DFT results

Calculations on CaSe in R-3m with the study of doping limits (r2SCAN, against HSE06's band edges) yield a lowest Fermi level attainable by p-type doping, referenced to the VBM of -0.62 eV, an n-type pinning energy below the CBM of -0.77 eV and a larger of the n-type and p-type doping limits of -0.62 eV.